HSE06 predicts that chi-Co3W (-2% biaxial strain in the (0001) plane) has a density of electronic states g(E) within roughly 0.2 eV on either side of the Fermi level of 0.203 states/eV per atom, a spin polarization near the Fermi level of -25.70 % and a largest local magnetic moment (spin contribution) of 1.149 μ_B.